Calculated properties

We ran r²SCAN on Al$_3$Cu$_4$GaLa$_2$ [P-4m2] and found that its formation energy is -0.41 eV/atom.
We ran r²SCAN on AcBLi$_2$S$_4$ [I-42m] and found that its formation energy is -1.54 eV/atom.
When Cr3SCl7 [P3m1] is calculated with r2SCAN+U+rVV10, the formation energy is -1.34 eV/atom.
When As$_3$Ni$_4$SbSr$_2$ [P-4m2] is calculated with r²SCAN, the formation energy is -0.63 eV/atom.
We ran r²SCAN on Sc4ZrRh5 [P4/mmm] and found that its formation energy is -1.02 eV/atom.
When Bi$_2$Ce$_4$Fe [I4/mmm] is calculated with r2SCAN+rVV10, the formation energy is -0.67 eV/atom.
We ran r2SCAN+rVV10 on InSn$_4$Te$_5$ [Immm] and found that its formation energy is -0.30 eV/atom.
When Ca2Ni5C3 [P4/mbm] is calculated with r²SCAN, the formation energy is -0.18 eV/atom.